Computed values

Task: estimate the PBEsol result for Cd3HgSTe3 (Pm) (+0.5% biaxial strain in the (100) plane).
Answer: volume 31.8 Å^3/atom

Task: estimate the PBE result for LaZn3Si2 (lanthanum zinc silicide) (P6/mmm).
Answer: volume 18.5 Å^3/atom